Calculated properties

## TaNbW2 in Pm
PBE+SOC results
density of states within about 0.4 eV of the Fermi energy: 0.655 states/eV per atom

## AgAlSb4O12 in P2/m, +2.25% shear strain between [100] and [010]
PW91 results
density of states within about 0.4 eV of the Fermi energy: 0.064 states/eV per atom

## HfTiN2 in C2
PBE results
density of states within about 0.4 eV of the Fermi energy: 0.389 states/eV per atom

## NiMn in P4/mmm, -0.75% uniaxial strain along [001]
r2SCAN results
remark: doubtful
density of states within about 0.4 eV of the Fermi energy: 0.660 states/eV per atom

## V4Co3Ni5Sn4 in P-43m
PBEsol results
remark: doubtful: the average over energy may be far from the value at the Fermi level itself, and can even change the other way
density of states within about 0.4 eV of the Fermi energy: 1.290 states/eV per atom

## Hf6C5 in C2/m, +2.4% biaxial strain in the (001) plane
PBEsol results
density of states within about 0.4 eV of the Fermi energy: 0.242 states/eV per atom
strain energy: 20.40 meV per atom
avg. in-plane stress (+ = tension): 10.20 GPa

## Sn2Se3Te in P-3m1
r²SCAN+D3(BJ) results
density of states within about 0.4 eV of the Fermi energy: 0.164 states/eV per atom

## Hf2Ta3O10 in C2/m
LAK results
density of states within about 0.4 eV of the Fermi energy: 0.464 states/eV per atom

## RuIr3Si8 in C2/m
PBEsol results
density of states within about 0.4 eV of the Fermi energy: 0.448 states/eV per atom

## ZrTiTa2Ir4Si4 in Pm, -3% biaxial strain in the (001) plane
LDA results
density of states within about 0.4 eV of the Fermi energy: 0.513 states/eV per atom

## B4Ge in R-3m
PBEsol results
density of states within about 0.4 eV of the Fermi energy: 0.088 states/eV per atom

## TiMo3Fe8 in P3m1
PBE results
density of states within about 0.4 eV of the Fermi energy: 1.391 states/eV per atom

## Ta5VC6 in C2/m
PBEsol results
density of states within about 0.4 eV of the Fermi energy: 0.376 states/eV per atom

## Pt8GeSi3 in Pm, on the lattice of Ni8GeSi3
PBEsol results
density of states within about 0.4 eV of the Fermi energy: 0.275 states/eV per atom

## WTe2 in Pmn21, +2% uniaxial strain along [010]
PBE+D3(BJ) results
density of states within about 0.4 eV of the Fermi energy: 0.320 states/eV per atom
strain energy: 4.512 meV per atom
uniaxial stress (+ tensile, − compressive): 2.839 GPa

## Sn4S3Se4Te in P3m1, on the lattice of W4S3Se4Te
r2SCAN results
density of states within about 0.4 eV of the Fermi energy: 0.427 states/eV per atom

## W3Hf5Si6Ge2 in Pmm2, +2.4% uniaxial strain along [010]
PBEsol results
density of states within about 0.4 eV of the Fermi energy: 0.429 states/eV per atom
strain energy: 4.051 meV per atom
uniaxial stress (+ tensile, − compressive): 3.387 GPa

## hexagonal Laves phase ScFe2, -1% biaxial strain in the (10-10) plane
PBE results
density of states within about 0.4 eV of the Fermi energy: 0.922 states/eV per atom
spin polarization near the Fermi level: 4.57 %
max. atomic spin moment m_s: 1.504 μB

## Ga3As2Sb in P2/m
LDA (VWN) results
density of states within about 0.4 eV of the Fermi energy: 0.509 states/eV per atom

## AgAuPd2In8 in P422
LDA results
remark: doubtful
density of states within about 0.4 eV of the Fermi energy: 0.375 states/eV per atom

## Zr3TiN2 in Amm2
PBE results
density of states within about 0.4 eV of the Fermi energy: 0.532 states/eV per atom

## RbLuAg8Sb4 in C2/m
r2SCAN results
density of states within about 0.4 eV of the Fermi energy: 0.183 states/eV per atom

## HfWZr2S8 in C2/m
RPBE results
density of states within about 0.4 eV of the Fermi energy: 0.377 states/eV per atom

## V4S3Se2Te3 in P3m1
PBE+D3(BJ) results
density of states within about 0.4 eV of the Fermi energy: 0.628 states/eV per atom
spin polarization near the Fermi level: -25.79 %
max. atomic spin moment m_s: 0.825 μB

## Ti3NbCo12 in Cmmm
PBE results
density of states within about 0.4 eV of the Fermi energy: 1.193 states/eV per atom

## RuCo2NiSi8 in Cm, at 12 GPa
LDA results
density of states within about 0.4 eV of the Fermi energy: 0.323 states/eV per atom

## monoclinic Ag2Te, +1.5% biaxial strain in the (001) plane
PBE results
remark: doubtful
density of states within about 0.4 eV of the Fermi energy: 0.075 states/eV per atom

## Ba3Zr2Te7 in I4/mmm
PBEsol results
density of states within about 0.4 eV of the Fermi energy: 0.224 states/eV per atom

## HfNbTi2O8 in Cmmm
TPSS results
remark: doubtful
density of states within about 0.4 eV of the Fermi energy: 0.318 states/eV per atom
spin polarization near the Fermi level: 52.07 %

## Zr6TiN7 in R-3m, +1.5% biaxial strain in the (0001) plane, other dimensions held
r2SCAN results
density of states within about 0.4 eV of the Fermi energy: 0.337 states/eV per atom

## MoCoAl10 in R-3, +2.4% biaxial strain in the (0001) plane
TPSS results
density of states within about 0.4 eV of the Fermi energy: 0.469 states/eV per atom
strain energy: 9.812 meV per atom
avg. in-plane stress (+ = tension): 4.233 GPa

## Co3Te4 in Fd-3m
r2SCAN results
remark: doubtful
density of states within about 0.4 eV of the Fermi energy: 0.598 states/eV per atom
spin polarization near the Fermi level: -34.04 %